DFT results

We ran DFT (r2SCAN) on orthorhombic CaVO3 (Pnma, No. 62) and found that its magnetic moment is 0.20 μB per atom.
We ran DFT (r2SCAN) on NiCuSb2(10-11) (P-3m1, No. 164) (Ni-terminated, with Sb beneath) and found that its work function is 4.36 eV.
We ran DFT (r2SCAN) on Fe3Pd4(31-1) (C2/m, No. 12) (Fe3Pd4-terminated, with Fe3Pd4 beneath) and found that its moment within spheres of topmost atoms (Pd) is 0.28 μB and its moment within spheres of topmost atoms (Fe) is 3.38 μB.
We ran DFT (r2SCAN) on the (001) surface of ZnSnAsP (I212121) (ending in half a plane of As over Sn) and found that its empty surface states below conduction bottom is 0.12 eV and its tensile surface stress averaged over directions is 1.1 N/m.